Simulation summary

| Formula | Space group | System | Theory | Remark | Result |
|---|---|---|---|---|---|
| tetragonal CrMn2Co | P4/mmm | - | GGA-PBEsol | doubtful | bulk modulus K 195 GPa |
| orthorhombic AgPSe (100) | Pnma | 12.3 Å thin film | LDA | - | calculated energy band gap 0.00 eV |
| tetragonal SrPd2P4 (100) | I4/mmm | 3.4 Å thin film | r²SCAN | - | surface formation energy 0.79 J/m^2 |
| hexagonal TaV3Te8 | P-6m2 | arsenic dopant on a tellurium site (site 4 of 4), substitution level 1/24 | MACE-MPA-0 (machine-learned potential) | doubtful: it includes the strain energy of another functional's geometry | ΔE_sub 0.27 eV |
| Ta4Mn6NiAu | P-3m1 | - | HSE | doubtful: a missing or small moment may come from starting with too little spin, or none | formation enthalpy 0.79 eV atom⁻¹ |
| hexagonal LiBC | P63/mmc | - | GGA-PBEsol | - | formation enthalpy -0.38 eV atom⁻¹ |
| tetragonal CaMgAg4Au | I-4m2 | - | r²SCAN | - | density of states N(E) averaged over approximately EF ± 0.4 eV 0.365 states/eV per atom; energy of mixing ΔE_mix (reference states: CaMgAg5 and CaMgAu5, both in space group I-4m2) 1.746 meV/atom |
| tetragonal YBiSe (100) | P4/nmm | 8.4 Å thin film | r²SCAN | - | mean nearest-neighbour distance 2.871 Å; distance between the top and bottom atomic planes of the slab 7.026 Å; minimum distance between any two atoms 2.719 Å |
| trigonal Ca3ZnAl3Sn2 | P31m | germanium dopant on a tin site, substitution level 1/12 | r²SCAN | - | cell length a 7.317 Å; length of lattice vector c 4.470 Å; ⟨dNN⟩ (dopant site, 9-fold coordination) 2.993 Å; relative variation of the volume per atom -0.838 % |
| D019 WIr3 | - | yttrium dopant on a tungsten site, with 16.7% yttrium | HSE | - | density of states N(E) averaged over approximately EF ± 0.4 eV 0.356 states/eV per atom |
| tetragonal ScAlN2 | P4/nmm | - | HSE | - | cell length a 3.069 Å; length of lattice vector c 8.419 Å; calculated density 4.187 g/cm^3; mean nearest-neighbour distance 2.004 Å; minimum distance between any two atoms 1.922 Å |
| La2Pd3Zn6 | P-62m | - | HSE | doubtful: it includes the strain energy of another functional's geometry | formation enthalpy -0.58 eV atom⁻¹ |